First-principles data

[r2SCAN+rVV10] α-MoO₃ (010), clean surface, ligand transfer O* + PF5 → O-PF4* + F*, which hands F to a top Mo atom (originally bonded to 6 O), 1.29 nm² cell (remark: the slab may be too thin): ZPE contribution to the adsorption energy of the unreacted adsorbed state = 0.02 eV
[harmonic transition-state theory on RPBE//rev-vdW-DF2] elementary step SiH₃CH₃* → CH₃* + SiH₃* over the Si termination of CoSi₂(111) covered by an additional 16.1 Si atoms per nm², 1.12 nm² cell (remark: the reactant is unbound in this method, so this means little): 200 °C forward rate constant, log10(k/s⁻¹) = -7.1, 300 °C forward rate constant, log10(k/s⁻¹) = -4.0, 400 °C forward rate constant, log10(k/s⁻¹) = -1.8
[RPBE//rev-vdW-DF2] the reaction Al(C2H5)2Cl* → Al(C2H5)2* + Cl* on Al-terminated NiAl(100): activation energy from the adsorbed reactant = 0.12 eV, apparent activation energy relative to the gas-phase reactant = -0.85 eV
[optB86b-vdW on r2SCAN geometries] hafnium carbide [#225], solute Ir atoms, rich limits set by the pure elements or spontaneous vacancies, ignoring other compounds (remark: not checked against measurements): equilibrium Ea for interstitial diffusion from the ground-state site, Hf-rich = 6.01 eV, equilibrium Ea for interstitial diffusion from the ground-state site, C-rich = 7.43 eV
[HISS] zinc-blende ZnSe [#216], Sn substitutional on Zn, net spin 1 μB at charge +1 and 0 μB at charge 0 (remark: this method missed its lab check): (0/+1) level relative to the valence band maximum = 1.75 eV, (0/+1) level's depth below the conduction band minimum = 1.12 eV
[ωB97M-V/C-PCM//B3LYP-D4] cleavage of the Zr-O bond in Zr(OH)₃-OSi(OH)₃ (a model cluster for Zr silicate) by aqueous HCl, 3 further explicit waters, etchant at 1 mol/L, its parts already together, a path on which the metal first binds the new group (remark: this method missed its lab check; includes the metal's uptake of water; the metal may hold too few waters; forms with a further bridge, which can be much lower, were left out): G(TS2, 2 H transfers) − G(separated reactants) at 25 °C = -66.5 kJ mol⁻¹
[HSE06-D3(BJ)//r2SCAN+rVV10] a-Si₂N₂O slab carrying 1.7 NH₂, 3.4 OH and 3.4 NH per nm² of surface, etch step (*N)(*O)2Si(NH2) + HCl(g) → (*O)2SiCl(NH2) + *NH (HCl breaking the Si-N back bond), at the Si that starts bonded to O at 1.63, O at 1.64, N at 1.71 and N at 1.72 Å, whose 1.72 Å bond breaks, 1.18 nm² cell (remark: not checked against measurements; its edge-sharing tetrahedra may be unusually reactive; one patch of a glass that a learned potential made; one site of one small amorphous model; the surface is metastable, as it has a lower form): product energy relative to the separated reactants = 0.11 eV
[r²SCAN] monoclinic zirconia [#14], Tc substitutional on Zr, net spin 1 μB at charge -4 and 0 μB at charge -5 (remark: one charge is never the lowest (negative U); the host also self-traps holes; such values missed their lab check): emission FWHM at 0 K for hole capture in charge state -5 = 0.47 eV
[harmonic transition-state theory on r2SCAN+rVV10//rev-vdW-DF2] HfSi(210) surface reaction SiClI₃* → SiClI₂* + I* (Si-terminated slab, cell edges b < c < a) (remark: the same calculation in rev-vdW-DF2 missed its lab check on barriers; it probably has a faster way to split): log10 kb (s⁻¹ per site, unit coverages) at 300 °C = 5.3, log10 of the reactive sticking coefficient at 300 °C = 0.0
[r2SCAN with semicore states] amorphous In-Zn-O with In:Zn = 2:1, In atom (bonded to 6 O at 2.08 to 2.41 Å) (the lower in coupling of 2 such), defect-free, quenched sample 7 (remark: such values missed their lab check, which had only other elements; a learned potential made the glass): C_Q(¹¹⁵In) = -350 MHz
[LAK on r2SCAN geometries] amorphous InGaZnO4, In atom (neighbours O at 2.12, 2.26 and 2.49 Å; H at 1.88 Å; nearest metal Ga at 2.87 Å; 1.88 Å from the defect) with the most spin in its sphere at an O vacancy with one H 2.7 Å away (charge 0; as H on metal; the missing O was bonded to 1 In, 1 Ga and 1 Zn; the metals nearest to the vacant site are In at 2.0 Å, Zn at 2.1 Å, Zn at 2.3 Å, Zn at 3.1 Å and In at 3.2 Å) (remark: a learned potential made the glass; the structure isn't a minimum in HSE06; it may ionize in a larger cell; this form is never the stable one in HSE06): local s spin magnetization inside the PAW sphere = 0.161 electrons, p-electron spin moment of the atom within its PAW sphere = 0.067 electrons, spin-up minus spin-down d occupation in the atom's PAW sphere = -0.005 electrons
[r2SCAN+rVV10] an O vacancy with added 2 F near the interface of amorphous HfO2 on monolayer MoS2, 1.1 Å into the amorphous HfO2 from interface 1 (remark: one site in one model; the defect moves or rebonds away from this site; includes a wider rearrangement of the stack; not checked against measurements): total energy gain from adding 2 free F atoms, charge state 0 throughout = 12.23 eV